Calculations on a free-standing (101) film of 4 cation layers cut from tetragonal (P42/nmc) ZrO2 (indexed on a 3.6 × 3.6 × 5.2 Å cell, bare) with HSE06 on r2SCAN+rVV10 geometries (remark: not checked against measurements; the k-mesh can miss a band edge) yield an ionisation energy (mean of both faces) of 7.83 eV, an E_vac − E_CBM averaged over both faces of 2.49 eV and a calculated E_g (counting any surface states) of 5.3 eV.
Calculations on a vacuum-separated Hf0.5Zr0.5O2 (001) slab containing 8 cation layers and constructed from the monoclinic structure (space group P21/c) (layered Hf/Zr ordering, 2 adsorbed H2O per face, 27 Å² surface cell) with HSE06 on r2SCAN+rVV10 geometries (remark: this method missed its lab check; sensitive to the arrangement of H; the k-mesh can miss a band edge) yield an ionisation energy I from bulk E_v at the face with higher E_vac of 7.19 eV and a bulk-based ionization potential (IP) of the surface with lower E_vac of 6.88 eV.
Calculations on a free-standing (011) film of 8 cation layers cut from polar orthorhombic (Pca21) HfO2 (polar axis c, with 1 × (O replaced by 2 Cl) on each face per 37 Å² cell) with r2SCAN+rVV10 (remark: not checked against measurements; it may have no barrier to the lower form; only metastable; the k-mesh can miss a band edge) yield an ionization potential of the positively poled surface of 6.97 eV, an ionisation energy I of the surface with negative bound charge of 8.36 eV, an E_vac − E_CBM at the positive polar face of 3.79 eV, an electron affinity of the negative polar surface of 5.18 eV and a calculated E_g (counting any surface states) of 3.2 eV.